dinickel silicide (Ni2Si) (space group Pnma), B on the Si site by DFT (PBEsol) (remark: not checked against measurements) → formation energy relative to that of B's most stable site (extreme Ni-rich limit, where a native defect costs no energy) 0.00 eV, formation energy relative to that of B's most stable site (extreme Si-rich limit, where a native defect costs no energy) 0.31 eV, formation energy relative to that of B's most stable site (chemical potentials midway between their two extremes) 0.00 eV
ruthenium aluminide (RuAl) (space group Pm-3m), interstitial B atom by DFT (PBEsol) (remark: not checked against measurements) → formation energy relative to that of B's most stable site (extreme Ru-rich limit, where a native defect costs no energy) 0.59 eV, formation energy relative to that of B's most stable site (extreme Al-rich limit, where a native defect costs no energy) 0.00 eV, formation energy relative to that of B's most stable site (chemical potentials midway between their two extremes) 0.02 eV
scandium trialuminide (Al3Sc) (space group Pm-3m), B on the Al site by RPBE (remark: not checked against measurements) → formation energy relative to that of B's most stable site (extreme Al-rich limit, where a native defect costs no energy) 0.97 eV, formation energy relative to that of B's most stable site (extreme Sc-rich limit, where a native defect costs no energy) 0.23 eV, formation energy relative to that of B's most stable site (chemical potentials midway between their two extremes) 0.60 eV
RuSi (space group Pm-3m), off-center B on Si's site by DFT (r2SCAN) (remark: not checked against measurements) → formation energy relative to that of B's most stable site (extreme Ru-rich limit, where a native defect costs no energy) 0.00 eV, formation energy relative to that of B's most stable site (extreme Si-rich limit, where a native defect costs no energy) 0.00 eV, formation energy relative to that of B's most stable site (chemical potentials midway between their two extremes) 0.00 eV